[Boltzmann equation in PET-MAD, on a structure that the potential relaxed and DFT didn't] ordered GaSb0.8P0.2 [I-4], temperature: 300: share of the lattice thermal conductivity that is tunnelling between modes at 300 K by the Boltzmann equation in a learned potential = 0.34 %, share of the heat-carrying phonons' scattering that is by four-phonon collisions at 300 K by the Boltzmann equation in a learned potential = 10.0 %, free path beyond which half of the heat is carried at 300 K by the Boltzmann equation in a learned potential = 392.9 nm, lattice thermal conductivity along a at 300 K by the Boltzmann equation in a learned potential = 19.11 W/(m K), lattice thermal conductivity along b at 300 K by the Boltzmann equation in a learned potential = 19.11 W/(m K), lattice thermal conductivity along c at 300 K by the Boltzmann equation in a learned potential = 18.28 W/(m K)